According to r2SCAN+rVV10, B2 CoAl (Pm-3m) (+3% shear strain between [001] and [110]) has a density of states within about 0.2 eV of the Fermi energy of 0.394 states/eV per atom, an average Fermi velocity of 3.169 10⁵ m/s, a strain energy per atom of 5.125 meV atom⁻¹ and a shear stress component of 4.958 GPa.

According to vdW-DF-C09, TiSn (P6_3/mmc) has a formation energy from the elements of -0.12 eV atom⁻¹.

According to r²SCAN, In2BNAs2 (Cm) (on the lattice of In2BNP2) has a lowest Γ-point phonon frequency excluding acoustic modes (imaginary reported as negative) of 45.48 cm-1.

At the BEEF-vdW level, ordered TiS2Br1.5Cl0.5 (P1) shows an atomic volume of 25.8 A^3/atom.

According to HSE, Pt3Rh (P-6m2) has a calculated bandgap energy of 0.00 eV.

At the HSE level, ordered AgGaS1.5Te0.5 (C2) shows a harmonic mean of the directional hole effective masses of 0.392 m0.

According to HISS, Al2B3N4As (Imm2) (on the lattice of Al2B3N4P) has a calculated bandgap energy of 1.53 eV.

According to rVV10+SOC, 1T-MoTe2 (P-3m1) (on the lattice of VTe2) has a density of states within about 0.2 eV of the Fermi energy of 0.632 states/eV per atom.